When the band of the skeletal bend at N bonded to two C and Hf (mixed with the Hf-N stretch of N bonded to two C and Hf; rock of CH3 bonded to N; one mode per cell) at the reacting site after the step O-H* + HfCp(NMe2)3 → O-Hf(NMe2)3* + CpH on (101)-oriented alpha-cristobalite SiO$_{2}$ with 4.9 Q3 Si-OH surface sites per nm² (supercell cross-section 1.6 nm²) is calculated with rev-vdW-DF2 (remark: not checked against measurements; the product may have lower forms), the IR band intensity per simulation cell (electric field along the surface normal) is 0.1 km/mol. When the band of the rock of NH2 bonded to Si (2 modes per cell) at the reacting site before the step N-H* + SiMe3Cl → N-SiMe3* + HCl on β-Si3N4(0001) with 6.0 NH2 and 6.0 NH per nm² (1.5 nm² cell) is calculated with r2SCAN+rVV10 (remark: not checked against measurements), the IR band intensity per simulation cell (electric field along the surface normal) is 3.7 km/mol. When the band of the symmetric C-H stretch of CH3 bonded to Ge (one mode per cell) at the reacting site after the step SiH3CH3(g) → SiH3* + CH3* (at the two atoms of one dimer (bare Ge and bare Ge)) on Si(001)-2×1 with all other surface sites capped by H (supercell cross-section 2.4 nm²) is calculated with rev-vdW-DF2 (remark: not checked against measurements; the product may have lower forms), the IR band intensity per simulation cell (electric field along the surface normal) is 2.9 km/mol.